First-principles data

At the r²SCAN+rVV10 level, the band of the In-O stretch of OH bonded to Ga and In (mixed with the skeletal bend at OH bonded to Ga and In; skeletal bend at Mo bonded to Cl and four O; one mode per cell) at the reacting site before the step O-H* + O-MoO2Cl* → (O)2MoO2* + HCl (earlier: MoO2Cl2 binds at O-H and loses Cl as HCl) on a-InGaZnO4 with 6.9 surface OH sites per nm² (computational cell 1.2 nm² in area) (remark: not checked against measurements; one small patch, and a learned potential made the glass; less sure, as it couples to atoms that were held) shows an infrared band strength per cell for out-of-plane polarisation of 2.8 km/mol. At the GGA-PBEsol level, the band of the O-H stretch of weakly hydrogen-bonded OH bonded to Si (the lower in wavenumber of 2 such; one mode per cell) at the reacting site before the step O-H* + BCl3 → O-BCl2* + HCl on Q³ α-cristobalite SiO2(101) surface (4.9 SiOH nm⁻²) (computational cell 1.6 nm² in area) (remark: not checked against measurements; rough, from few k-points) shows an absolute IR intensity A per cell (E ∥ surface, both directions summed) of 540 km/mol. According to rev-vdW-DF2, the band of the antisymmetric Si-Cl stretch of Cl bonded to Si (one mode per cell) at the reacting site after the step SiHCl3(g) → SiHCl2* + Cl* (at two neighbouring top atoms (bare Si and bare Si)) on Si(111) slab with H atoms on the remaining surface sites (computational cell 1.2 nm² in area) (remark: not checked against measurements; the product may have lower forms) has an infrared band strength per cell for out-of-plane polarisation of 1.9 km/mol. According to r²SCAN+rVV10, the band of the up-and-down vibration of H bonded to three Ru (mixed with the in-plane vibration of H bonded to three Ru; one mode per cell) at the reacting site before the step SiH3* → SiH2* + H* (earlier: SiH4 dissociates at its bond to H) on clean Ru(0001) (computational cell 1.0 nm² in area) (remark: not checked against measurements; other bonds also changed, which the equation doesn't show) has an infrared band strength per cell for out-of-plane polarisation of 0.0 km/mol. According to rev-vdW-DF2, the band of the rock of NH2 bonded to Hf (one mode per cell) at the reacting site after the step N-HfCl2(NH2)* + NH3 → N-HfCl(NH2)2* + HCl (earlier: HfCl4 binds at N-H and loses Cl as HCl, then NH3 replaces the grafted group's Cl with NH2, releasing HCl) on β-Si3N4(0001) with 6.0 NH2/nm² and 6.0 NH/nm² (computational cell 1.5 nm² in area) (remark: not checked against measurements; the product may have lower forms; less sure, as it couples to atoms that were held) has an infrared band strength per cell for out-of-plane polarisation of 4.7 km/mol.